## orthorhombic ordered Ge<sub>0.4</sub>Si<sub>0.6</sub> (space group Imma)
DFT-r2SCAN results
V/N: 21.1 Å³ per atom